First-principles data

optB88-vdW//r²SCAN+rVV10 run on clean Cu(111), reaction [C4H10N]* + HfCl4 → Cl* + [C4H10N]HfCl3 at a full inhibitor layer of butylamine (bound by BuNH2 → C4H10N* + ½ H2; 6.1 per nm²), less one molecule per cell,, 1.48 nm² cell (remark: not checked against measurements) finished: reaction energy (from the separated reactants to the adsorbed products) = -1.17 eV, reaction energy (from the separated reactants to the separated products) = -0.07 eV